Simulation summary

GGA-PBE run on Co9Mg2Sm [P63/mmc, no. 194] finished: a = 4.914 angstrom, cell length c = 15.67 angstrom
r²SCAN run on cubic indium germanate, -2% biaxial strain parallel to (001) finished: E_strain = 13.36 meV atom⁻¹, direction-averaged in-plane stress σ_ip (positive for tension) = -9.983 GPa
GGA-PBE run on BiO2SSc [I4mm, no. 107] (remark: doubtful) finished: hole effective mass (harmonic mean over directions) = 0.627 m_e
GGA-PBEsol run on LaScB6C6 [R3m] finished: mean atomic volume = 9 A^3/atom
MACE-MPA-0 (machine-learned potential) run on P2-sodium cobalt oxide finished: energy difference ΔE with respect to the R-3m phase = 0.37 meV atom⁻¹
GGA-PBE run on Ba3Bi3Mg2 [P-4m2, no. 115] finished: mean atomic volume = 40 A^3/atom
revPBE run on Ge3PdPt5 [Amm2, no. 38] finished: near-Fermi-level density of states (DOS, window half-width ≈ 0.2 eV) = 0.214 states/eV per atom
HSE06@PBE run on Hf3S4Se4Zr [P3m1, no. 156] finished: calculated E_g^dir = 1.440 eV